First-principles data

| Compound | Symmetry | Case | Method | Remark | Result |
|---|---|---|---|---|---|
| surface reaction CH₂CHCHC_ads → CHCHCHC_ads + H_ads on single-crystal Mo(110) | - | - | r2SCAN+rVV10//rev-vdW-DF2 | not checked against measurements | reaction energy for separately adsorbed reactants and products -0.69 eV |
| zinc-blende InAs | F-43m | Sc on In's site, neutral | PBEsol (partly with r2SCAN force constants) + T-matrix and Boltzmann transport | the same calculation in r2SCAN missed its lab check; the host's gap nearly or wholly closes in this functional | phononic thermal conductivity at 300 K with 1 × 10¹⁷ defects per cubic centimeter 20.8 W m⁻¹ K⁻¹; lattice thermal conductivity at 300 K for a defect concentration of 1 × 10¹⁸ cm⁻³ 20.6 W m⁻¹ K⁻¹; lattice thermal conductivity at 300 K for a defect concentration of 1 × 10¹⁹ cm⁻³ 18.8 W m⁻¹ K⁻¹; κ_latt(300 K) at a defect concentration of 1×10²⁰ cm⁻³ 12.2 W m⁻¹ K⁻¹; κL at 300 K with 1 × 10²¹ defects/cm³ 5.51 W m⁻¹ K⁻¹ |
| gaseous TaF4(NHMe) | - | name: tetrafluoro(methylamido)tantalum | ωB97M-V//ωB97X-D3(BJ) | - | N 2p contribution to the hole orbital after ionisation without geometry relaxation 69 %; H 1s contribution to the hole orbital after ionisation without geometry relaxation 11 %; Ta 5d contribution to the hole orbital after ionisation without geometry relaxation 9 %; F 2p contribution to the hole orbital after ionisation without geometry relaxation 5 %; C 2p contribution to the hole orbital after ionisation without geometry relaxation 5 %; rms radius of the orbital vacated by ionization without geometry relaxation 1.5 angstrom |
| an O vacancy holding two H in amorphous In-Ga-Zn oxide (In:Ga:Zn = 1:3:6) | - | 8 sampled sites that can trap electrons, Fermi level at the conduction band minimum | DFT-HSE06 | a learned potential made the glass; not checked against measurements | share of sites most stable in charge state +2 88 %; share of sites most stable in charge state 0 12 % |
| a-In-Zn-O (cation ratio In:Zn = 1:2) | - | O atom (bonded to 3 In and 1 Zn; 2.37 Å from the defect) at an O vacancy holding two H (charge 0; as two H on metals; the missing O was bonded to 4 In; nearest metals In at 2.3 Å, In at 2.6 Å, In at 2.6 Å, In at 2.8 Å and Zn at 3.0 Å) | DFT-r2SCAN | such values missed their lab check; a learned potential made the glass | C_Q(¹⁷O) 2.92 MHz; asymmetry ηQ of the quadrupole coupling tensor 0.28 |
| clean Si(001)-(2×1) with a top layer of Ge | - | reaction Ga (second layer) + Ge (top layer) → Ga (top layer) + Ge (second layer) (direct exchange between the top two layers; the two bonded atoms swap places directly, with no adatom or vacancy to help), A = 2.36 nm² per surface cell | transition-state theory on HSE06-D3(BJ)//r2SCAN+rVV10 | not checked against measurements; its electronic state is in doubt | log k (base 10, s⁻¹) relative to an intermediate as the starting state, T = 400 °C 5.3; log k (base 10, s⁻¹) relative to an intermediate as the starting state, T = 600 °C 7.2; log k (base 10, s⁻¹) relative to an intermediate as the starting state, T = 800 °C 8.3; log k (base 10, s⁻¹) relative to an intermediate as the starting state, T = 1000 °C 9.1 |
| gaseous NbF4 | - | - | ωB97X-D3(BJ) | - | electric dipole moment 0.01 D |
| Si2N2O | Cmc21 | interstitial H, net spin 0 μB at charge +1 and 1 μB at charge 0 | DD-r2SCAN | one charge is never the lowest (negative U) | (0/1+) defect level above the top of the valence band 5.07 eV; (0/1+) defect level below the bottom of the conduction band 2.98 eV |
| gas-phase reaction Nb(NEt2)5 → Nb(NHEt)(NEt2)4 + C2H4 | - | - | PBE0-D3(BJ) | not checked against measurements | ΔrH(298 K) 84.7 kJ mol⁻¹; ΔS_rxn at 298 K and 1 bar 184 J/(mol K) |
| wurtzite-type AlN with beryllium substituted on 12.5% and silicon on 12.5% of the cation sites | - | fully relaxed Al₃₆Be₆Si₆N₄₈ supercell, one special quasi-random structure | DFT-HSE06 | this method missed its lab check | theoretical bandgap (counting any defect levels) 4.97 eV |
| bare (111) face of copper | - | inhibitor layer of (dimethylamino)dimethyl(octyl)silane (bound by SiMe2(nOct)(NMe2) → SiC12H28N* + ½ H2), 1.48 nm² supercell, coverage of 0.7 molecules/nm² | r2SCAN+rVV10 | - | work function Φ 3.86 eV |
| hcp Zn | P6₃/mmc | r2SCAN-optimized geometry | PBEsol + Boltzmann transport with a constant mean free path | not checked against measurements | Δρ⊥/ρ0 (orbital, averaged over three axes, Bλ = 100 T·nm) 1.7 %; Δρ⊥/ρ0 (orbital, averaged over three axes, Bλ = 1000 T·nm) 33 %; ordinary (orbital) longitudinal magnetoresistance averaged over three axes at a field–mean-free-path product of 100 T nm 0.46 %; ordinary (orbital) longitudinal magnetoresistance averaged over three axes at a field–mean-free-path product of 1000 T nm 12 % |